With HSE06, we obtain for substitutional Be in Si (charge -1, spin 1/2, about C3v symmetry, nucleus: Si with 3 Si at 2.36 Å and 1 Be at 2.37 Å, with the most spin) (remark: probably depends on the cell's size; the isotropic part lacks core polarization) an isotropic part of the ²⁹Si hyperfine tensor of -112 MHz and a b(²⁹Si) (A∥ = a + 2b) of -29.6 MHz.
Calculations on O on C's site next to interstitial F in 4H-SiC (P63mc) (4H polytype, charge 0, spin 1/2, on the quasi-cubic site of C, about Cs symmetry, nucleus: Si with 4 C at 1.88 to 1.89 Å, 5.0 Å from the atom with the most spin, mean of 2 alike) with HSE06 (remark: the isotropic part lacks core polarization) yield an isotropic part of the ²⁹Si hyperfine tensor of -23.5 MHz and a b(²⁹Si) (A∥ = a + 2b) of -0.81 MHz.